First-principles data

When a neutral S vacancy (V$_{\mathrm{S}}$) (next to 6 Sr) in rhombohedral Bi$_2$S$_4$Sr$_3$Te$_2$ in R-3m (simulation box of 33 atoms) is calculated with HISS, the calculated maximum bandgap in the neighbourhood of the Fermi energy is 1.299 eV and the calculated HOMO-LUMO gap is 0.179 eV.
When monoclinic Cd$_8$LuS$_9$ in Cm (two dopants in close proximity) is calculated with hybrid DFT (HSE06), the calculated maximum bandgap in the neighbourhood of the Fermi energy is 2.176 eV and the calculated HOMO-LUMO gap is 0.000 eV.
When a neutral In vacancy (site 2 of 3) in In3Ga4Sb7 in P1 (28-atom cell) is calculated with hybrid DFT (HSE06), the calculated maximum bandgap in the neighbourhood of the Fermi energy is 0.208 eV and the calculated HOMO-LUMO gap is 0.000 eV.
When triclinic F$_6$Rb$_3$Rh in P-1 is calculated with LC-ωPBE, the calculated maximum bandgap in the neighbourhood of the Fermi energy is 10.87 eV and the calculated HOMO-LUMO gap is 10.87 eV.
We ran hybrid DFT (HSE06) on Te substituting for P (Te$_{\mathrm{P}}$) (site 4 of 6) in triclinic P$_3$Ru in P-1 (1 of 36 replaced) and found that its calculated maximum bandgap in the neighbourhood of the Fermi energy is 1.657 eV and its calculated HOMO-LUMO gap is 0.000 eV.
We ran PBE0 on scheelite-type rubidium perrhenate and found that its calculated maximum bandgap in the neighbourhood of the Fermi energy is 6.601 eV and its calculated HOMO-LUMO gap is 6.601 eV.
We ran M11 on N substituting for P (N$_{\mathrm{P}}$) (site 1 of 2) in rhombohedral As$_3$B$_7$P$_2$Sb$_2$ in R3m (1 of 6 replaced) and found that its calculated maximum bandgap in the neighbourhood of the Fermi energy is 4.690 eV and its calculated HOMO-LUMO gap is 4.690 eV.
When a neutral Li interstitial (Li$_{\mathrm{i}}$) in trigonal AgF$_6$PtRb in P312 (simulation box of 27 atoms) is calculated with hybrid DFT (HSE06), the calculated maximum bandgap in the neighbourhood of the Fermi energy is 3.085 eV and the calculated HOMO-LUMO gap is 0.000 eV.